{"compound": "Sc2Rh4Cu2B", "space_group": "I4/mmm", "system": "Al substituting for B, 1 in 4", "method": "r²SCAN", "density of states within about 0.4 eV of the Fermi level [states/eV per atom]": 0.346}
{"compound": "Hf3Ta2C5", "space_group": "C2/m", "method": "GGA-PBEsol", "density of states within about 0.4 eV of the Fermi level [states/eV per atom]": 0.261}
{"compound": "Mn2CoGe", "space_group": "F-43m", "system": "Pd_Co center, 1/8 substitution", "method": "r2SCAN+rVV10", "density of states within about 0.4 eV of the Fermi level [states/eV per atom]": 0.646, "spin polarisation near the Fermi level [%]": -41.66, "net spin moment of the cell [μB]": 69.6, "largest spin moment on one atom [μB]": 3.883}
{"compound": "Mg5PtZn4", "space_group": "P4/mmm", "system": "neutral Zn vacancy (8-fold site), 40-atom cell", "method": "OFR2", "density of states within about 0.4 eV of the Fermi level [states/eV per atom]": 0.311}
{"compound": "Fe2NiPt", "space_group": "P4/mmm", "method": "WC", "density of states within about 0.4 eV of the Fermi level [states/eV per atom]": 0.838, "spin polarisation near the Fermi level [%]": -18.73, "largest spin moment on one atom [μB]": 2.709}
{"compound": "β-W", "system": "Ca_W center (12-fold site), 1/32 substitution", "method": "TPSS", "density of states within about 0.4 eV of the Fermi level [states/eV per atom]": 0.560}
{"compound": "Ru2GeSn", "space_group": "P4/mmm", "method": "GGA-PBEsol", "density of states within about 0.4 eV of the Fermi level [states/eV per atom]": 0.325}
{"compound": "ordered MoVS2.5Te1.5", "space_group": "P3m1", "system": "neutral vanadium on the Mo site (next to 6 Te), calculated in a cell of 36 atoms", "method": "r²SCAN", "density of states within about 0.4 eV of the Fermi level [states/eV per atom]": 0.337, "spin polarisation near the Fermi level [%]": -16.03, "net spin moment of the cell [μB]": 7.211, "largest spin moment on one atom [μB]": 1.147}
{"compound": "Ag4Au4Sn", "space_group": "Imm2", "method": "r²SCAN", "density of states within about 0.4 eV of the Fermi level [states/eV per atom]": 0.268, "energy of mixing from Au8Sn and Ag8Sn in the I4/mmm structure [meV/atom]": -56.65}
{"compound": "Al2NAs", "space_group": "P3m1", "method": "GGA-PBEsol", "density of states within about 0.4 eV of the Fermi level [states/eV per atom]": 0.114}
{"compound": "Y2CoNiB2N2", "space_group": "P-4m2", "system": "B_N⁰ center, calculated in a cell of 32 atoms", "method": "r²SCAN", "density of states within about 0.4 eV of the Fermi level [states/eV per atom]": 0.268}
{"compound": "Nb14WZn", "space_group": "P4/mmm", "system": "Zn_Nb⁰ center (site 2 of 5), calculated in a cell of 32 atoms", "method": "r²SCAN", "density of states within about 0.4 eV of the Fermi level [states/eV per atom]": 0.967}
{"compound": "LiNiH3", "space_group": "Pm-3m", "system": "V_H⁰ center, calculated in a cell of 40 atoms", "method": "r²SCAN", "remark": "doubtful", "density of states within about 0.4 eV of the Fermi level [states/eV per atom]": 0.168}
{"compound": "Ti2PtAl3", "space_group": "Cmmm", "system": "V_Al⁰ center (next to 4 Al, 4 Pt and 4 Ti), calculated in a cell of 36 atoms", "method": "r²SCAN", "density of states within about 0.4 eV of the Fermi level [states/eV per atom]": 0.608}
{"compound": "Nb3Si2", "space_group": "P4/mbm", "system": "Sc_Nb center (6-fold site), 1/18 substitution", "method": "HSE", "density of states within about 0.4 eV of the Fermi level [states/eV per atom]": 0.409}
{"compound": "W2RhAl5", "space_group": "P4/mmm", "system": "V_Al⁰ center (next to 8 Al and 4 W), calculated in a cell of 32 atoms", "method": "GGA-PBEsol", "density of states within about 0.4 eV of the Fermi level [states/eV per atom]": 0.684}
{"compound": "beta-SrSi2", "space_group": "I4_1/amd", "system": "Ba_Sr center, 1/10 substitution", "method": "optB88-vdW", "density of states within about 0.4 eV of the Fermi level [states/eV per atom]": 0.310}
{"compound": "SmRh", "space_group": "Pm-3m", "method": "v2-sregTM", "density of states within about 0.4 eV of the Fermi level [states/eV per atom]": 2.377, "spin polarisation near the Fermi level [%]": 78.14, "largest spin moment on one atom [μB]": 5.251}
{"compound": "BaPtSi3", "space_group": "I4mm", "system": "Au_Pt center, 1/5 substitution", "method": "r²SCAN", "density of states within about 0.4 eV of the Fermi level [states/eV per atom]": 0.307}
{"compound": "FeAlGe", "space_group": "P4_2/mmc", "system": "Ga_Al center, 12.5% Ga doping", "method": "r2SCAN+rVV10", "density of states within about 0.4 eV of the Fermi level [states/eV per atom]": 0.600}
{"compound": "omega-phase Ti", "system": "As_Ti center (11-fold site), 1/36 substitution", "method": "mBEEF", "density of states within about 0.4 eV of the Fermi level [states/eV per atom]": 1.065}
{"compound": "Ta4Rh3", "space_group": "P6/mmm", "method": "AM05", "density of states within about 0.4 eV of the Fermi level [states/eV per atom]": 0.776}
{"compound": "Sc3Sb2Te", "space_group": "C2/m", "system": "As substituting for Sb, 1 in 10", "method": "HSE", "density of states within about 0.4 eV of the Fermi level [states/eV per atom]": 0.314}
{"compound": "La4Bi3Te", "space_group": "I4/mmm", "system": "Fe_Bi center (site 1 of 2), 1/12 substitution", "method": "GGA-PBEsol", "density of states within about 0.4 eV of the Fermi level [states/eV per atom]": 0.371}
{"compound": "ZrMo2ReS8", "space_group": "Pmm2", "method": "HISS", "density of states within about 0.4 eV of the Fermi level [states/eV per atom]": 0.185}
{"compound": "YbP", "space_group": "Fm-3m", "system": "neutral P vacancy, 32-atom cell", "method": "r²SCAN", "remark": "doubtful", "density of states within about 0.4 eV of the Fermi level [states/eV per atom]": 5.670}
{"compound": "YZr3N4", "space_group": "Pm-3m", "method": "LDA", "density of states within about 0.4 eV of the Fermi level [states/eV per atom]": 0.298}
{"compound": "Cu2GeS3", "space_group": "Imm2", "method": "GGA-PBEsol", "density of states within about 0.4 eV of the Fermi level [states/eV per atom]": 0.140}
{"compound": "TiMo3S7Se", "space_group": "Pm", "system": "neutral S vacancy (site 7 of 7), 24-atom cell", "method": "HSE06+D3(BJ)", "density of states within about 0.4 eV of the Fermi level [states/eV per atom]": 0.223}
{"compound": "TiPdCuIn", "space_group": "F-43m", "method": "HSEsol", "density of states within about 0.4 eV of the Fermi level [states/eV per atom]": 0.372}
{"compound": "Hf8Ga2C3N3", "space_group": "P-3m1", "system": "H_i⁰ center, calculated in a cell of 48 atoms", "method": "vdW-DF3-opt2", "density of states within about 0.4 eV of the Fermi level [states/eV per atom]": 0.237}
{"compound": "Ti2Sn2SSe7", "space_group": "P3m1", "system": "neutral Sn vacancy (site 1 of 2), 36-atom cell", "method": "rVV10", "density of states within about 0.4 eV of the Fermi level [states/eV per atom]": 0.637}